r2SCAN predicts that Sc$_{2}$ZrRh$_{5}$Ge$_{2}$ (space group P4/mbm, #127) has a ρλ figure of merit along the worst transport axis of 86.4 ×10⁻¹⁶ Ω m².
r2SCAN gives LaY$_{2}$Rh$_{9}$ (space group R-3m, #166) a ρλ figure of merit along the worst transport axis of 14.5 ×10⁻¹⁶ Ω m².